We ran r2SCAN on Y2TeSe [R3m] (+0.75% uniaxial strain along [11-20]) and found that its average DOS within approximately ±0.2 eV of the Fermi level is 0.180 states/eV per atom, its E_strain is 0.396 meV per atom and its tension-positive uniaxial stress is 0.647 GPa.

We ran r2SCAN on rhombohedral Sc2Zn2MgO6 [R3m, #160] (on the lattice of MgZn2In2O6) (remark: without LO-TO splitting) and found that its highest-frequency Γ mode without LO–TO splitting is 638 cm⁻¹.